Computed values

With r2SCAN+rVV10, we obtain for the reaction O-GaEt2* + OH → O-GaEt(OH)* + Et (ligand's substitution by a radical; following O-H* + GaEt3 → O-GaEt2* + C2H6; the grafted Ga is bonded to one O and one OH of the surface) on hydroxylated β-Ga2O3(010), with 5.8 terminal OH and 5.8 bridging OH per nm² (1.37 nm² cell) a length of the new Ga-O bond in the product of 1.84 Å.